Computed values

Q: What does DFT-r2SCAN give for ZrRhIrIn (I-4m2)?
A: The absorption of a small sphere in water (400 to 700 nm) is 12 μm²/μm³ and the absorption of a small sphere in water (700 to 1350 nm) is 4.3 μm²/μm³.